Calculated properties

- PoTeSe in R3m: r2SCAN+rVV10 formation energy from the elements -0.07 eV atom⁻¹
- LiFeRuO₄ in Imma: r2SCAN+U formation energy from the elements -1.61 eV atom⁻¹
- PaOs2B2 in Fddd: PBEsol formation energy from the elements -0.37 eV atom⁻¹
- Al₂TiSnO₆ in P3̄: r2SCAN+rVV10 formation energy from the elements -2.93 eV atom⁻¹
- Be₄TeO₇ in F4̄3m: r2SCAN formation energy from the elements -2.36 eV atom⁻¹
- LaMnCuGe₂ in I4̄m2: r2SCAN formation energy from the elements -0.61 eV atom⁻¹
- Ba₃Tm₄O₉ in R32: PBE formation energy from the elements -3.23 eV atom⁻¹
- (CNCl)4(CCl4) in P-4: r2SCAN+D4 formation energy from the elements 0.15 eV atom⁻¹
- Rb₂CdF₄ in I4/mmm: r2SCAN+rVV10 formation energy from the elements -2.80 eV atom⁻¹
- TbMgPd in P6̄2m: PBE formation energy from the elements -0.68 eV atom⁻¹
- BaRu2Ge2 in Fddd: r2SCAN formation energy from the elements -0.54 eV atom⁻¹
- potassium hexabromoselenate(IV) (K₂SeBr₆) in Fm3̄m: r2SCAN+rVV10 formation energy from the elements -1.01 eV atom⁻¹
- C6H4O4S2 in P1: r2SCAN+D4 formation energy from the elements -0.47 eV atom⁻¹
- H2SeO3 in P-1: r2SCAN+D4 formation energy from the elements -0.90 eV atom⁻¹ [expt.: H2SeO3 (P212121): formation enthalpy -125.35 kcal/mol, or -0.90595 eV/atom (298 K)]
- Sr₂MnTaO₆ in I4/m: r2SCAN+U+rVV10 formation energy from the elements -3.10 eV atom⁻¹
- CsK₄Cl₅ in I4/mmm: r2SCAN+rVV10 formation energy from the elements -2.26 eV atom⁻¹
- Y₂Ta₇Os₃B₈ in Pmmm, no spin: PBE formation energy from the elements -0.61 eV atom⁻¹
- Sm(OH)Se·H₂O in Cm: vdW-DF-cx formation energy from the elements -1.53 eV atom⁻¹
- CsYW2O8 in P2/c: HSE06 formation energy from the elements -2.58 eV atom⁻¹
- BaCu₂Sb₂ in P4/nmm: r2SCAN formation energy from the elements -0.55 eV atom⁻¹
- cubic perovskite RbSrCl₃: r2SCAN0 formation energy from the elements -2.59 eV atom⁻¹
- PdPtI₄ in P1̄: r2SCAN+rVV10 formation energy from the elements -0.17 eV atom⁻¹
- TlSmTe₂ in R3̄m: r2SCAN+rVV10 formation energy from the elements -1.25 eV atom⁻¹
- AlCrVO7 in P1: r2SCAN+U formation energy from the elements -2.27 eV atom⁻¹